Computed values

MnAlH6 (R-3) by DFT (LDA) => net magnetic moment 0.26 μB per atom
V2Ni5Pd (I4/mmm) by DFT-HSE06 => net magnetic moment 0.32 μB per atom
Co4Pd (C2/m) by DFT-r2SCAN => net magnetic moment 1.58 μB per atom
NbCo3S4 (P-43m) by DFT-r2SCAN (remark: not the ground state) => net magnetic moment 0.75 μB per atom
FeInAl2 (I4/mmm) by DFT-HSE06 => net magnetic moment 0.74 μB per atom
FeRh2In (P4/mmm), -1.5% strain applied along the [100] axis by AM05 => net magnetic moment 1.07 μB per atom
CoCuPd8 (Cmmm), under an applied pressure of 3 GPa by GAM => net magnetic moment 0.44 μB per atom
GdSnC (P4/nmm), fixed GdSnO cell by MS-PBEl => net magnetic moment 2.27 μB per atom